We ran r2SCAN on monoclinic TiMn3P2 (space group C2/m) and found that its E_form is -0.64 eV/atom.
When orthorhombic MoNi2Pt5 (space group Pbam) is calculated with r2SCAN, the E_form is -0.17 eV/atom.
We ran r2SCAN on cubic Zr32C31 (space group Pm-3m) and found that its E_form is -1.00 eV/atom.
When MoRh6Zn5 (space group Cmmm) is calculated with r2SCAN, the E_form is -0.43 eV/atom.